Simulation summary

[DFT-PBEsol] Cu2O (red copper oxide) [Pn-3m, no. 224]: me* = 0.95 m_0 [experiment: electron mass = 0.96 m_e]
[rVV10] C6H10S2 [P21/c, no. 14], +1.5% (001) biaxial strain, out-of-plane dimension fixed (remark: doubtful): me* = 0.85 m_0
[EV93] C8H6Cl4 [P-1, no. 2], lattice fixed to that of C8H6Br4 (remark: doubtful): me* = 3.47 m_0
[PBEsol+D3(BJ)] Au2CdSiS3Te [Cm, no. 8]: me* = 0.34 m_0
[r2SCAN+D3(BJ)] C4Cl6 [R-3m], at 4.5 GPa: me* = 1.87 m_0
[DFT-PBEsol] Mg2Pb3Se3S2 [Imm2, no. 44], +1.5% axial strain along [100] at fixed cross-section: me* = 0.23 m_0
[DFT-HSE06] NiCo2HfO6 [R3, no. 146], +2.4% (0001) biaxial strain: me* = 1.37 m_0
[DFT-PBEsol] SrLu2HfO6 [R-3, no. 148], +2% (0001) biaxial strain: me* = 0.43 m_0
[r2SCAN+rVV10] C4Br6 [C2/m, no. 12]: me* = 1.80 m_0
[DFT-PBEsol] CaInAlSe4 [I-4, no. 82], +1% (100) biaxial strain: me* = 0.26 m_0
[DFT-r2SCAN] GaAl5SbAs5 [Pmm2], +4.5% shear strain between [100] and [010] (remark: doubtful): me* = 0.34 m_0
[HSE06+D3(BJ)] ZrTeClI [R3m, no. 160]: me* = 0.77 m_0
[r2SCAN+D3(BJ)] CH8N4O4Se [P-1, no. 2]: me* = 0.93 m_0
[MS-PBEl] Li2HPSe4 [P1, no. 1]: me* = 1.27 m_0
[DFT-PBEsol] RbCrS2O8 [P-3] (remark: doubtful): me* = 6.37 m_0
[mTASK] Sr2CoH5 [I4mm, no. 107]: me* = 1.52 m_0
[HSE12] CsKPdSi2 [P-6m2, no. 187]: me* = 0.36 m_0
[HSEsol] CsBi4Te6 (caesium bismuth telluride) [C2/m, no. 12]: me* = 0.23 m_0
[DFT-r2SCAN] In3Al2P3Sb2 [Imm2], +1% uniaxial strain along [100]: me* = 0.11 m_0
[r2SCAN+D3(BJ)] AgBC4PN3 [R3m, no. 160]: me* = 3.36 m_0
[DFT (LDA)] C14H14N4O4 [P-1], at 1 GPa (remark: doubtful): me* = 3.20 m_0
[DFT-HSE06] SrO2 [C2/c], +2.25% shear strain between [010] and [001] (remark: doubtful: the differences between the cells may be largely numerical noise or rounding): me* = 0.91 m_0
[DFT-PBEsol] scheelite SrWO4 [I41/a]: me* = 2.92 m_0
[DFT-r2SCAN] Pb5CdSn2S8 [Cm, no. 8]: me* = 0.21 m_0